DFT results

1. Ga4Al3AsSb6 in Cm, Zn substituting for Ga (site 3 of 4), 1 in 12: PBEsol substitution energy 0.43 eV
2. Hf₅In₃ in No. 193, zirconium replacing hafnium (8-fold site), 1 in 20: MS0 (remark: doubtful: it includes the strain energy of another functional's geometry) substitution energy -0.19 eV
3. ScNiAl in No. 157, germanium replacing aluminum, 1 in 9: r2SCAN+SOC substitution energy -0.50 eV
4. MgHfCu4 in F-43m, Pd substituting for Cu, 1 in 16: PBEsol substitution energy -0.73 eV
5. In₂AlN₃ in No. 146, arsenic replacing nitrogen (site 2 of 4), 1 in 24: rev-vdW-DF2 (remark: doubtful: it includes the strain energy of another functional's geometry) substitution energy 2.85 eV
6. LN-type zinc metatitanate, palladium replacing titanium, 1 in 8: PBEsol substitution energy 8.34 eV
7. Ti5Nb3N8 in P-1, Mo substituting for Nb (site 1 of 2), 1 in 6: HSE06 substitution energy 1.71 eV
8. VW in No. 221, molybdenum replacing vanadium, 1 in 16: r2SCAN+SOC substitution energy -0.12 eV
9. La₂PdGe₂ in No. 12, platinum replacing palladium, 1 in 6: N12 (remark: doubtful: it includes the strain energy of another functional's geometry) substitution energy -0.36 eV
10. Mn5Si3-type Zr₅Si₃, tantalum replacing zirconium (8-fold site), 1 in 20: r2SCAN+SOC (remark: doubtful: it includes the strain energy of another functional's geometry) substitution energy 0.34 eV
11. CdSn2Te3 in I4/mmm, Ge substituting for Sn, 1 in 10: PBEsol substitution energy 0.39 eV
12. Pd9Au2Zn in P4/mmm, Co substituting for Pd (site 1 of 4), 1 in 18: HSE06 (remark: doubtful: it includes the strain energy of another functional's geometry) substitution energy -1.01 eV
13. Ti₂FeRh₅B₂ in No. 127, palladium replacing rhodium (14-fold site), 1 in 20: r2SCAN substitution energy 0.67 eV
14. 5H-CaAlSi in No. 187, germanium replacing silicon (site 3 of 3), 1 in 20: LDA (remark: doubtful: it includes the strain energy of another functional's geometry) substitution energy -0.26 eV
15. NiZnAs in No. 216, silver replacing nickel, 1 in 8: r2SCAN substitution energy 1.16 eV
16. KNaLaNbO₅ in No. 129, hafnium replacing niobium, 1 in 4: PET-OMat-S (machine-learned potential) substitution energy -0.32 eV
17. Ta₂RuSi₂ in No. 12, arsenic replacing silicon, 1 in 12: LDA (remark: doubtful: it includes the strain energy of another functional's geometry) substitution energy 1.06 eV
18. BaRh₂Sb in No. 166, germanium replacing antimony, 1 in 8: PBEsol substitution energy 0.18 eV
19. Heusler LiNi2Ge in Fm-3m, Mn substituting for Ni, 1 in 16: r2SCAN+rVV10 substitution energy 0.32 eV
20. TiPd₂ in No. 139, gold replacing palladium, 1 in 18: optPBE-vdW substitution energy 0.03 eV
21. Si₈C₇Ge in No. 25, boron replacing carbon (site 2 of 5), 1 in 14: r2SCAN substitution energy 0.29 eV
22. Ga₃Al₄PAs₆ in No. 8, cadmium replacing gallium (next to 2 As and 2 P), 1 in 6: PBEsol substitution energy 1.22 eV
23. ScAlGe in P4/nmm, Ta substituting for Sc, 1 in 8: PBEsol substitution energy 1.23 eV
24. MgCd5S2Se4 in R3, P substituting for Se (next to 3 Cd and 1 Mg), 1 in 8: r2SCAN substitution energy 2.56 eV
25. Ti₄AuC₂As in No. 187, silver replacing gold, 1 in 4: r2SCAN substitution energy 0.84 eV
26. chalcopyrite ZGP in No. 122, titanium replacing germanium, 1 in 8: PBEsol substitution energy -0.23 eV
27. CaPdAlSi₂ in No. 119, gallium replacing silicon, 1 in 18: PET-MAD-S 1.6 (machine-learned potential) substitution energy -0.07 eV
28. Ta4MoSi3C8 in P3m1, N substituting for C (site 4 of 8), 1 in 24: r2SCAN+D3(BJ) substitution energy -1.32 eV
29. Ti₄CoCu₃ in No. 99, molybdenum replacing titanium (site 1 of 3), 1 in 16: HSE06 (remark: doubtful: it includes the strain energy of another functional's geometry) substitution energy 0.36 eV
30. phi-AgIn₂, zirconium replacing indium, 1 in 16: MS0 (remark: doubtful: it includes the strain energy of another functional's geometry) substitution energy -0.20 eV
31. benitoite-type BaSi₄O₉, antimony replacing silicon (6-fold site), 1 in 8: HSE06 (remark: doubtful: it includes the strain energy of another functional's geometry) substitution energy 5.82 eV
32. Ti₃O₄ in No. 139, fluorine replacing oxygen (4-fold site), 1 in 20: HSE06 substitution energy 0.48 eV